crystal	space group	functional	atomic volume [Å³/atom]
Ir2AuIn4	R-3m	r²SCAN	21.4
rubidium silver copper bromide (RbAg₂CuBr₄)	Pmn2₁, #31	r²SCAN+rVV10	28.0
cesium silver gold fluoride (Cs₄AgAuF)	P2₁/m, #11	r²SCAN	49.5
HgMnTe2	R3m	r²SCAN+rVV10	26.9
TbCu2Si2	I4/mmm	r²SCAN	15.6
Sc₅Zn₂Bi intermetallic	I4/mcm, #140	r²SCAN	21.7
Ti9GaAl2	P4/mmm	r²SCAN	16.4
FrCs₈ intermetallic	I4/mmm, #139	r²SCAN	122.9
niobium chromium manganese boride (Nb₂CrMn₅B₂)	P4/mbm, #127	r²SCAN	11.8
TaCoRh₂ intermetallic	P4/mmm, #123	r²SCAN	13.9
strontium bismuth selenide (Sr₂BiSe₄)	Pbam, #55	r²SCAN+rVV10	29.6
niobium molybdenum telluride (NbMoTe₄)	Pm, #6	r²SCAN+rVV10	26.2